Calculated properties

Crystal	Symmetry	System	Theory	Remark	Result
cubic TiFe₃	Fm3̄m, #225	double counting: fixed, bands: r2scan, kelvin: 600	r2SCAN+DMFT at 600 K with a fixed double counting, paramagnetic, with an assumed rate for phonons	-	electrical resistivity at 600 K from dynamical mean-field theory 101 uOhm cm; paramagnetic-state thermoelectric power at 600 K from dynamical mean-field theory 2 μV K⁻¹
L12 TaCo3	Pm-3m	double counting: fixed, bands: r2scan, kelvin: 600	r2SCAN+DMFT at 600 K with a fixed double counting, paramagnetic, with an assumed rate for phonons	with mostly assumed scattering	electrical resistivity at 600 K from dynamical mean-field theory 35 uOhm cm; thermoelectric power calculated within DMFT at 600 K 12 μV K⁻¹
orthorhombic ErCoSi	Pnma, #62	-	r2SCAN+DMFT at 600 K with a fixed double counting, paramagnetic, with an assumed rate for phonons	with mostly assumed scattering	electrical resistivity at 600 K from dynamical mean-field theory 120 uOhm cm; thermoelectric power calculated within DMFT at 600 K -2 μV K⁻¹
tetragonal LiNi₄O₅	I4/m, #87	double counting: following, bands: r2scan, kelvin: 600	r2SCAN+DMFT at 600 K, paramagnetic, with an assumed rate for phonons	-	electrical resistivity at 600 K from dynamical mean-field theory 311 uOhm cm